Calculated properties

Task: estimate the r²SCAN result for Ba₂ZrReO₆ (barium zirconium rhenium oxide) (Fm3̄m, No. 225).
Answer: density 7.68 g/cm³ and cohesive energy 6.40 eV/atom

Q: What does r²SCAN+U+rVV10 give for Sr₂CoO₃Br (P2₁/m, No. 11)?
A: The density is 5.19 g/cm³.

Q: What does PBE give for Cs₅Pr₃Te₇ (cesium praseodymium telluride) (P2/m, No. 10)?
A: The density is 4.61 g/cm³ and the energy above competing phases is 136 meV/atom.

Q: What does r²SCAN give for Ag₂AcBS₄ (I4̄2m, No. 121)?
A: The density is 5.99 g/cm³, the energy above competing phases is 22 meV/atom and the cohesive energy is 4.43 eV/atom.

Task: estimate the r²SCAN result for Cr₃O₅ (chromium oxide) (C2/c, No. 15).
Answer: density 5.00 g/cm³, energy above competing phases 9 meV/atom, cohesive energy 5.42 eV/atom and states at Fermi level 0.17 per eV per atom

Q: What does r²SCAN+rVV10 give for cubic K₂SnBr₆?
A: The density is 3.89 g/cm³, the energy above competing phases is 16 meV/atom and the cohesive energy is 2.92 eV/atom.
As measured, K2SnBr6 (phase not stated) has a density of 3.78 g/cm³.

Task: estimate the r²SCAN+U+rVV10 result for CsMnBr₃ (cesium manganese bromide) (P6₃/mmc, No. 194).
Answer: density 4.42 g/cm³ and energy above competing phases -32 meV/atom
In the lab, CsMnBr3 (P63/mmc) shows a density of 4.3 g/cm³ (CsNiCl3 type, 298 K, pycnometry).

Q: What does r²SCAN+U give for Cd₂FeO₄ (cadmium iron oxide) (C2/c, No. 15)?
A: The density is 6.30 g/cm³.

Q: What does r²SCAN give for La2PoI4 (C2/m)?
A: The density is 5.93 g/cm³, the energy above competing phases is 31 meV/atom and the cohesive energy is 3.85 eV/atom.

Q: What does r²SCAN+rVV10 give for ZrIBr (Pnma, No. 62)?
A: The density is 5.71 g/cm³, the energy above competing phases is -3 meV/atom and the cohesive energy is 4.25 eV/atom.

Task: estimate the PBE result for KFeOF₂ (P4/mmm, No. 123).
Answer: density 3.68 g/cm³, energy above competing phases 94 meV/atom and cohesive energy 4.32 eV/atom

Q: What does PBE give for the Ir-Zr-Al compound Ir₂ZrAl (P6₃/mmc, No. 194)?
A: The density is 12.31 g/cm³, the energy above competing phases is 66 meV/atom, the cohesive energy is 6.91 eV/atom and the states at Fermi level is 0.47 per eV per atom.